NaTmBr4 [P2/m]
functional: r2SCAN+rVV10
Tm–Br nearest-neighbor distance: 2.71 Å
Na–Br nearest-neighbor distance: 2.90 Å

La<sub>4</sub>MnSi<sub>3</sub>O<sub>13</sub> [P6<sub>3</sub>, No. 173]
functional: r2SCAN+U
formation energy per atom: -3.49 eV atom⁻¹

FePt<sub>2</sub> [C2/m, No. 12]
functional: DFT-r2SCAN
⟨q<sub>Bader</sub>⟩(Fe): 0.81 e
⟨q<sub>Bader</sub>⟩(Pt): -0.41 e

LaGaAl<sub>3</sub> [I4mm, No. 107]
functional: DFT-r2SCAN
La 5d PDOS at E<sub>F</sub> (states/eV/La atom): 0.79
La 4f PDOS at E<sub>F</sub> (states/eV/La atom): 0.17
Ga 4s PDOS at E<sub>F</sub> (states/eV/Ga atom): 0.14
Ga 4p PDOS at E<sub>F</sub> (states/eV/Ga atom): 0.29
Al 3p PDOS at E<sub>F</sub> (states/eV/Al atom): 0.23

Au<sub>3</sub>ZrTe<sub>4</sub> [P-43m, No. 215]
functional: r2SCAN+rVV10
⟨q<sub>Bader</sub>⟩(Au): -0.45 e
⟨q<sub>Bader</sub>⟩(Zr): 1.74 e
⟨q<sub>Bader</sub>⟩(Te): -0.10 e

V2Pd6Pt [C2/m]
functional: DFT-r2SCAN
unsigned on-site spin magnetic moment (V, w/ SOC): 1.59 μB

Ca<sub>2</sub>AgWO<sub>6</sub> [P2<sub>1</sub>/c, No. 14]
functional: DFT-r2SCAN
theoretical energy gap: 0.36 eV

Ti3NbNi12 [P4/mmm]
functional: DFT-r2SCAN
V<sub>zz</sub>(Nb): 2.02 ×10²¹ V/m²
η<sub>Q</sub>(Nb): 0.00
Nb quadrupolar coupling magnitude: 15.6 MHz
highest NQR transition frequency for Nb: 2.61 MHz